Computed values

When a Ga atom (bonded to 3 N at 1.85 to 1.88 Å; 2.4 Å from the defect's centre; 3.3 Å into the GaN from the interface) at an N vacancy (charge +3; 4.4 Å into the GaN from the interface) in a stack of SiO2 on GaN(1-100) is calculated with hybrid DFT (HSE06) (remark: one small model of the interface), the IAO atomic charge of gallium in the electronic ground state is 0.88 e.

When a Ga atom (bonded to 4 N at 1.94 to 1.96 Å; 4.3 Å from the defect's centre; 5.9 Å into the Al0.25Ga0.75N from the interface at the metal face (0001) of Al0.25Ga0.75N) at interstitial H (charge +1; 3.9 Å into the Al0.25Ga0.75N from the interface at the metal face (0001) of Al0.25Ga0.75N) in a stack of Si3N4 on polar Al0.25Ga0.75N surfaces is calculated with hybrid DFT (HSE06) (remark: one small model of the interface), the IAO atomic charge of gallium in the electronic ground state is 0.86 e.